Simulation summary

Al3 Mn1 Sc3 Si2 in P-62m, #189, (10-10) slab, 5.7 Å thick film by r²SCAN (remark: not the ground state) -> net spin moment 0.37 μ_B/atom
TaMoSi in P-62m, (10-10) surface, 11.9 Å film by r2SCAN+SOC -> electronic density of states near the Fermi level (within about 0.2 eV) 0.497 states/eV per atom